When O8TaV3 [Cmmm, #65] is calculated with DFT (PBEsol), the unit cell dimension a is 6.489 angstrom, the lattice constant b is 6.522 angstrom, the length of lattice vector c is 5.799 angstrom, the density ρ is 6.249 g/cc, the mean nearest-neighbour distance is 1.935 angstrom and the shortest Ta nearest-neighbour distance is 1.984 angstrom.
When Ga3HfNi12 [P4/mmm, #123] (+2% biaxial strain in the (001) plane) is calculated with DFT-LDA, the strain perpendicular to the (001) plane is -2.779 %.
We ran PW91 on zinc-blende AlN (+0.8% uniaxial strain along [111]) and found that its calculated band-gap energy is 3.3 eV. Experiment gives unstrained AlN (zincblende, F-43m) a band gap of 5.4 eV (0 K).
We ran DFT (PBEsol) on FePtPd2 [F-43m] (on the lattice of FePtNi2) and found that its calculated band-gap energy is 0.0 eV.